At the r²SCAN with HSE06 band edges level, a crystalline Mo3Ni/a-ZrO2 gate stack (remark: a learned potential made the glass; doubtful) shows a ΦBp of 3.911 eV.